DFT results

1. IrAl8 [I4/mmm, #139]: PBEsol formation enthalpy -0.21 eV/atom
2. BaLuCuNiO5 [P4mm, #99]: r²SCAN V/N 12.0 Å^3/atom
3. Ba2PtNiO6 [Fm-3m]: PET-OMat-S (machine-learned potential) (remark: without LO-TO splitting) highest phonon wavenumber at q = 0 (without LO–TO splitting) 647 1/cm
4. InAl3N3P [Cm, #8]: r²SCAN density of states within about 0.2 eV of the Fermi energy 0.053 states/eV per atom, polycrystalline shear modulus in the Voigt-Reuss-Hill approximation 49.21 GPa, Young's modulus (Voigt–Reuss–Hill average) 127.1 GPa, polycrystalline Poisson's ratio ν (Hill average) 0.291, longitudinal wave velocity of the polycrystalline aggregate 6.744 km s⁻¹, polycrystalline transverse sound velocity 3.659 km s⁻¹
5. CaLaAg [I4mm, #107], cell parameters taken from CaLaZn: PBEsol mean nearest-neighbour (NN) spacing 3.138 angstrom, average of the 8 shortest interatomic distances from the Ag site 3.150 angstrom
6. Ni4CuAl3 [Pmmm, #47]: SevenNet-0 (machine-learned potential) formation enthalpy -0.53 eV/atom
7. SrRhGaO6 [P312, #149]: r²SCAN density 4.823 g/cm3, mean nearest-neighbour (NN) spacing 1.976 angstrom, lattice parameter a 5.131 angstrom, cell parameter along the c axis 5.379 angstrom, average of the 6 shortest interatomic distances from the Rh site 1.900 angstrom
8. Sc4PtPd2Zn [R-3m, #166]: PBEsol incompressibility 118 GPa
9. W3MoSe4Te4 [Cm, #8]: rev-vdW-DF2 calculated direct band gap 1.012 eV
10. BaAl4O7 [C2/c], +3.6% uniaxial strain along [001]: PBEsol CBM effective mass 0.42 m0
11. AlB2-type MgB2 [P6/mmm, #191]: LDA density of states within about 0.2 eV of the Fermi energy 0.233 states/eV per atom, average v_F 8.443 10⁵ m/s
12. Ge3NbO8 [Cmmm]: PBEsol V/N 9.5 Å^3/atom
13. Mo2AlN [P6_3/mmc, #194]: PBEsol V/N 12.5 Å^3/atom
14. Nb2MoRu4Ag [P4/mmm], -1% biaxial strain in the (001) plane: MACE-MPA-0 (machine-learned potential) (remark: doubtful: it relaxed to a cell whose proportions differ from the given one's by over 8%) V/N 15.5 Å^3/atom
15. GeSi5C6 [P-4m2, #115]: PET-MAD-S 1.6 (machine-learned potential) formation enthalpy -0.22 eV/atom
16. Fe3Co3Ni4 [P3m1, #156]: HSE06 formation enthalpy -0.03 eV/atom